| Formula | Space group | Case | Functional | Remark | Result |
|---|---|---|---|---|---|
| Pb4SnTe5 | I4/mmm | (100) surface, 6.8 Å film | DFT (LDA) | doubtful: it includes the strain energy of another functional's geometry | specific surface energy 0.56 J m⁻² |
| Ba3HfTi2O9 | Amm2 | - | DFT-PBEsol | - | average ε$_∞$ 5.377; isotropically averaged refractive index n(λ → ∞) 2.319 |
| HfPt$_3$Pd$_4$ | C2/m | Ta-for-Hf substitution (Ta$_{Hf}$), 1 in 4 | DFT-r2SCAN | - | unit-cell edge length a 16.12 Å; b lattice parameter 4.012 Å; lattice constant c 3.949 Å; mean dopant–neighbour distance over the 12 closest atoms 2.763 Å; atomic volume change ΔΩ/Ω$_0$ -0.434 % |
| Sc5AgSe4S4 | Imm2 | - | DFT-PBEsol | - | V/N 22.8 Å3/atom |
| half-Heusler TiIrAs (110) | - | 4.2 Å film | vdW-DF3-opt1 | doubtful: it includes the strain energy of another functional's geometry | specific surface energy 1.93 J m⁻² |
| SnPtS$_3$Se | Cm | nanosheet, 1 layer | r²SCAN+D3(BJ) | doubtful | electron affinity 4.77 eV |
| TaTi$_2$SnSe$_8$ | P3m1 | - | rVV10 | - | ΔH$_f$ -0.76 eV/atom |
| Zr$_3$Pt$_4$As$_4$ | I$\bar{4}$2m | - | DFT-HSE06 | - | unit-cell edge length a 6.134 Å; lattice constant c 12.03 Å; calculated density 9.935 g/cm³; mean nearest-neighbour distance 2.617 Å; average distance from Pt to its 7 nearest neighbors 2.631 Å |
| NaBeP (11$\bar{2}$0) | P6$_3$/mmc | 9.2 Å film | DFT-HSE06 | - | mean nearest-neighbour distance 2.298 Å; film thickness measured between the outermost atomic centers 7.759 Å; shortest interatomic distance 1.953 Å |
| Ti8PdSi2Sb4 | C2 | neutral O interstitial, 30-atom cell, from the pure elements | MS-B86bl | doubtful: it includes the strain energy of another functional's geometry | formation energy -2.38 eV |
| BaPt$_2$Ga$_2$ | I4/mmm | Sr-for-Ba substitution (Sr$_{Ba}$), 1 in 5 | r²SCAN+SOC | - | N(E) within ~0.4 eV of E$_F$ 0.494 states/eV per atom |
| gamma-Ba$_4$Ta$_2$O$_9$ | P6$_3$/m | - | AM05 | - | theoretical width of the largest electronic gap close to E$_F$ 4.109 eV; theoretical HOMO-LUMO energy gap ΔE$_{HL}$ 4.109 eV |
| YHf$_2$Rh$_3$ (101) | P4/mmm | 9.2 Å film | vdW-DF3-opt1 | - | E$_{vac}$ − E$_F$ 3.87 eV |
| AuSn$_4$Sb$_3$ | Pmn2$_1$ | - | DFT-PBEsol | - | N(E) within ~0.4 eV of E$_F$ 0.225 states/eV per atom |
| MnAgZn | P4/nmm | - | DFT-r2SCAN | - | N(E) within ~0.2 eV of E$_F$ 0.532 states/eV per atom |
| Y2Cr2CSi2 | C2/m | - | HSEsol | - | N(E) within ~0.4 eV of E$_F$ 0.267 states/eV per atom |